DFT results

Al₇Cu₂Hf₃ in #12, Ag_Cu defect, site fraction 1/6
functional: r2SCAN+rVV10
near-Fermi-level density of states (DOS, window half-width ≈ 0.4 eV): 0.331 states/eV per atom

CsCl-type PdMn, Cd_Pd defect, site fraction 1/16
functional: PET-OMat-S (machine-learned potential)
remark: not the ground state
substitutional energy: 1.1 eV

TiSn2Pt2Se10 in P3m1, Sb substituting for Pt (site 1 of 2), 1 in 6
functional: r2SCAN+rVV10
remark: doubtful
net magnetic moment of the simulation cell (spin only): 0.440 μ_B
highest spin moment of any atom: 0.043 μ_B

Cs2Ni3Te4 in Fmmm
functional: DFT (PBEsol)
remark: without LO-TO splitting
highest-frequency Γ mode without LO–TO splitting: 267 cm⁻¹

AuBa₂N(112̄0) slab in #166, film thickness 14.0 Å
functional: hybrid DFT (HSE06)
valence band maximum below the vacuum level: 3.0 eV

PtNi₂PdFe in #1
functional: EAM (force field)
bulk modulus B_0: 184 GPa

Mo₁₅Nb in #221, Nb_Mo× defect (site 1 of 4), supercell of 32 atoms, under niobium-rich conditions
functional: DFT (r2SCAN)
E_f: -0.4 eV

indium orthoniobate in #13, Zn_Nb defect, site fraction 1/4
functional: AM05
net magnetic moment of the simulation cell (spin only): 3 μ_B
highest spin moment of any atom: 0.602 μ_B